r2SCAN+rVV10 run on amorphous 58.9Al2O3-28P2O5-13.1SiO2 (mol%) (remark: a learned potential made the glass) finished: harmonic heat capacity (100 K) = 0.241 J/(g K), harmonic heat capacity (150 K) = 0.402 J/(g K), harmonic heat capacity (200 K) = 0.542 J/(g K), harmonic heat capacity (250 K) = 0.658 J/(g K), harmonic heat capacity (300 K) = 0.753 J/(g K), harmonic heat capacity (400 K) = 0.892 J/(g K)
r2SCAN+rVV10 run on amorphous Ga30Ge25Se33Te12 (remark: a learned potential made the glass) finished: harmonic heat capacity (500 K) = 0.304 J/(g K), harmonic heat capacity (600 K) = 0.306 J/(g K)
r2SCAN+rVV10 run on amorphous 54In2O3-41.3SiO2-4.8Al2O3 (mol%) (remark: a learned potential made the glass) finished: harmonic heat capacity (100 K) = 0.183 J/(g K), harmonic heat capacity (150 K) = 0.266 J/(g K), harmonic heat capacity (200 K) = 0.331 J/(g K), harmonic heat capacity (250 K) = 0.382 J/(g K), harmonic heat capacity (300 K) = 0.420 J/(g K), harmonic heat capacity (400 K) = 0.473 J/(g K)
r2SCAN+rVV10 run on amorphous 24Bi2O3-13Al2O3-63TeO2 (mol%) (remark: a learned potential made the glass) finished: harmonic heat capacity (100 K) = 0.162 J/(g K), harmonic heat capacity (150 K) = 0.220 J/(g K), harmonic heat capacity (200 K) = 0.264 J/(g K), harmonic heat capacity (250 K) = 0.297 J/(g K), harmonic heat capacity (300 K) = 0.322 J/(g K), harmonic heat capacity (400 K) = 0.354 J/(g K)
r2SCAN+rVV10 run on amorphous In77Sn23 oxide (remark: a learned potential made the glass) finished: harmonic heat capacity (100 K) = 0.163 J/(g K), harmonic heat capacity (150 K) = 0.236 J/(g K), harmonic heat capacity (200 K) = 0.292 J/(g K), harmonic heat capacity (250 K) = 0.333 J/(g K), harmonic heat capacity (300 K) = 0.362 J/(g K), harmonic heat capacity (400 K) = 0.398 J/(g K)
r2SCAN+rVV10 run on amorphous Si0.78La0.22O1.046N0.563 (remark: a learned potential made the glass) finished: harmonic heat capacity (100 K) = 0.193 J/(g K), harmonic heat capacity (150 K) = 0.299 J/(g K), harmonic heat capacity (200 K) = 0.388 J/(g K), harmonic heat capacity (250 K) = 0.463 J/(g K), harmonic heat capacity (300 K) = 0.526 J/(g K), harmonic heat capacity (400 K) = 0.618 J/(g K)
r2SCAN+rVV10 run on amorphous 23.4Al2O3-22.6B2O3-36.5SiO2-17.5ZrO2 (mol%) (remark: a learned potential made the glass) finished: harmonic heat capacity (500 K) = 0.927 J/(g K), harmonic heat capacity (600 K) = 0.987 J/(g K)
r2SCAN+rVV10 run on amorphous Si94Ca6 oxynitride with 27% N (remark: a learned potential made the glass; the cells have voids) finished: harmonic heat capacity (500 K) = 0.957 J/(g K), harmonic heat capacity (600 K) = 1.02 J/(g K)
DFT (r2SCAN) run on amorphous Fe57Co30Ta13 (remark: a learned potential made the glass; some cells are partly ordered) finished: harmonic heat capacity (100 K) = 0.194 J/(g K), harmonic heat capacity (150 K) = 0.257 J/(g K), harmonic heat capacity (200 K) = 0.288 J/(g K), harmonic heat capacity (250 K) = 0.305 J/(g K), harmonic heat capacity (300 K) = 0.315 J/(g K), harmonic heat capacity (400 K) = 0.326 J/(g K)
r2SCAN+rVV10 run on amorphous 63.9Al2O3-36.1TiO2 (mol%) (remark: a learned potential made the glass) finished: harmonic heat capacity (500 K) = 0.955 J/(g K), harmonic heat capacity (600 K) = 1.00 J/(g K)
r2SCAN+rVV10 run on amorphous Sn62Zn24Hf14 oxide (remark: a learned potential made the glass) finished: harmonic heat capacity (500 K) = 0.433 J/(g K), harmonic heat capacity (600 K) = 0.447 J/(g K)
r2SCAN+rVV10 run on amorphous Si15As5Te50S30 (remark: a learned potential made the glass; the alloy has partly unmixed) finished: harmonic heat capacity (100 K) = 0.198 J/(g K), harmonic heat capacity (150 K) = 0.232 J/(g K), harmonic heat capacity (200 K) = 0.254 J/(g K), harmonic heat capacity (250 K) = 0.268 J/(g K), harmonic heat capacity (300 K) = 0.277 J/(g K), harmonic heat capacity (400 K) = 0.289 J/(g K)
r2SCAN+rVV10 run on amorphous 28.3In2O3-55.1SnO2-16.7Ga2O3 (mol%) (remark: a learned potential made the glass) finished: harmonic heat capacity (100 K) = 0.166 J/(g K), harmonic heat capacity (150 K) = 0.245 J/(g K), harmonic heat capacity (200 K) = 0.306 J/(g K), harmonic heat capacity (250 K) = 0.352 J/(g K), harmonic heat capacity (300 K) = 0.386 J/(g K), harmonic heat capacity (400 K) = 0.428 J/(g K)
r2SCAN+rVV10 run on amorphous P10Se80Te10 (remark: a learned potential made the glass) finished: harmonic heat capacity (100 K) = 0.223 J/(g K), harmonic heat capacity (150 K) = 0.261 J/(g K), harmonic heat capacity (200 K) = 0.280 J/(g K), harmonic heat capacity (250 K) = 0.291 J/(g K), harmonic heat capacity (300 K) = 0.298 J/(g K), harmonic heat capacity (400 K) = 0.305 J/(g K)
r2SCAN+rVV10 run on amorphous 75SiO2-15La2O3-10Al2O3 (mol%) (remark: a learned potential made the glass) finished: harmonic heat capacity (500 K) = 0.689 J/(g K), harmonic heat capacity (600 K) = 0.727 J/(g K)
r2SCAN+rVV10 run on amorphous 78.6Ta2O5-21.4ZrO2 (mol%) (remark: a learned potential made the glass) finished: harmonic heat capacity (100 K) = 0.131 J/(g K), harmonic heat capacity (150 K) = 0.192 J/(g K), harmonic heat capacity (200 K) = 0.240 J/(g K), harmonic heat capacity (250 K) = 0.276 J/(g K), harmonic heat capacity (300 K) = 0.303 J/(g K), harmonic heat capacity (400 K) = 0.339 J/(g K)